First-principles data

Calculations on CaP5 (No. 11) with r2SCAN meta-GGA yield a Ca 3d partial density of states at the Fermi level per eV per Ca atom of 0.12 and a P 3p partial density of states at the Fermi level per eV per P atom of 0.28.
Calculations on CaPtGaSn (No. 36) with r2SCAN meta-GGA yield a mean net atomic charge of Ca from Bader analysis of 1.39 e, a mean net atomic charge of Pt from Bader analysis of -1.55 e, a mean net atomic charge of Ga from Bader analysis of 0.14 e and a mean net atomic charge of Sn from Bader analysis of 0.02 e.